Computed values

rev-vdW-DF2 predicts that B9C3F15 in R-3 has a volumetric mass density of 2.01 g/cm³ and an E_compound − E_competing phases of 44 meV/atom.
derived from the RPA on a second structure type (on r2SCAN's orbitals) predicts that tetragonal CuMgAs in P4/nmm, No. 129 (type: half-Heusler) has an absolute value of the energy difference ΔE with respect to the half-Heusler (C1_b) polymorph in the random-phase approximation of 44 meV/atom.
r2SCAN+rVV10 gives orthorhombic PtSiSb₂ in Pmn2₁, No. 31 a magnetization M of 0.00 μB/atom.
r²SCAN gives orthorhombic SnK₂Te₃ in Cmce, No. 64 an E_form of -0.84 eV atom⁻¹.
Experimentally, NiFe2O4 (trevorite, Fd-3m) has a formation enthalpy of -1070.5 kJ/mol (298 K). r2SCAN+U gives NiFe2O4 in Pmma an E_form of -1.52 eV atom⁻¹.
r2SCAN+U gives orthorhombic TiCuO₂ in Pmma, No. 51 a computed band gap Eg of 0.00 eV.
r²SCAN gives Ti2NbAl2 in Pnma a computed band gap Eg of 0.00 eV.
r2SCAN+rVV10 predicts that orthorhombic Mg₃SiPN₅ in Pna2₁, No. 33 has a computed minimum direct band gap of 4.74 eV.
r²SCAN predicts that hexagonal Mn₃Sc₂Si in P6₃/mmc, No. 194 has a B0 of 78 GPa.
r2SCAN+rVV10 predicts that monoclinic Ta₃Sb₄ in C2/m, No. 12 has a volumetric mass density of 11.07 g/cm³, an E_compound − E_competing phases of 81 meV/atom, an atomization energy per atom of 5.30 eV atom⁻¹ and a density of states at the Fermi level of 0.39 per eV per atom.
r²SCAN predicts that Sr2CoSe4 in Pbcm has a volumetric mass density of 5.03 g/cm³, an E_compound − E_competing phases of 183 meV/atom and an atomization energy per atom of 3.95 eV atom⁻¹.
r²SCAN predicts that La2Tc2O7 in Fd-3m has a net magnetic moment per magnetic atom with unconstrained spin directions of 0.00 Bohr magnetons.
r²SCAN predicts that orthorhombic ordered Sc₀.₄Ga₀.₆N in Pmn2₁, No. 31 has a volume of 11.5 Å³/atom.
r²SCAN gives monoclinic CoGeS₃ in Cc, No. 9 a shear elastic modulus of 24 GPa and an E-modulus of 58 GPa.
r²SCAN gives Ga2TaO5 in P1 a volumetric mass density of 7.17 g/cm³, an E_compound − E_competing phases of 24 meV/atom and an atomization energy per atom of 5.91 eV atom⁻¹.
r²SCAN gives monoclinic Mo₂YN₅ in C2/c, No. 15 a volumetric mass density of 4.42 g/cm³, an E_compound − E_competing phases of 112 meV/atom and an atomization energy per atom of 5.67 eV atom⁻¹.
r²SCAN predicts that the (010) surface plane of monoclinic Mo₅SrO₈ in P2₁/c, No. 14 has a surface energy of 1.25 J/m2.
r²SCAN gives cubic Pd₆MnBa in Fm-3m, No. 225 a magnetization M of 0.00 μB/atom.
r²SCAN predicts that orthorhombic Mn₃CaO₄ in Pmn2₁, No. 31 has a volume of 13.9 Å³/atom.
HSE06 predicts that monoclinic Fe₂P₂O₇Cl₂ in C2, No. 5 has a volume of 19.1 Å³/atom.
r²SCAN gives monoclinic ZrCu₃O₄ in C2/m, No. 12 an E_form of -1.68 eV atom⁻¹.
HSE06 predicts that MgGaAl2ZrN5 in R3m has a computed band gap Eg of 2.75 eV.
r²SCAN predicts that rhombohedral Tc₃Zr₅La₈O₂₈ in R-3m, No. 166 has an E_form of -3.38 eV atom⁻¹.
r²SCAN gives monoclinic Fe₂Ho₂Ge₂C in C2/m, No. 12 a volume of 16.3 Å³/atom.
r²SCAN predicts that the (02-21) surface plane of trigonal Ga₃Co₂ in P-3m1, No. 164 has a surface energy of 1.49 J/m2.
r²SCAN gives rhombohedral InNH₃F₃ in R3c, No. 161 a volume of 9.0 Å³/atom.
r²SCAN predicts that ThFeC2 in Cc has a volumetric mass density of 9.76 g/cm³ and an atomization energy per atom of 6.71 eV atom⁻¹.
r²SCAN gives hexagonal SnZn₃O₅ in P6₃/mmc, No. 194 (no spin) a volumetric mass density of 6.00 g/cm³, an atomization energy per atom of 3.98 eV atom⁻¹ and a density of states at the Fermi level of 0.066 per eV per atom.
r2SCAN+rVV10 gives triclinic Ga₂Ge₃Bi₅ in P1, No. 1 a volume of 31.2 Å³/atom.
r2SCAN+U gives monoclinic CrGaFe₂O₆ in Cm, No. 8 a maximum on-site magnetic moment of 3.97 Bohr magnetons, a magnetisation μ0M of 0.00 T and an energy of the lowest non-ferromagnetic order relative to the ferromagnetic state of -123 meV per magnetic atom.
r2SCAN+rVV10 predicts that triclinic WHgI₆ in P-1, No. 2 has a computed band gap Eg of 0.12 eV.
r²SCAN gives monoclinic Au₅BO₄ in P2/c, No. 13 (no spin) an E_form of -0.64 eV atom⁻¹.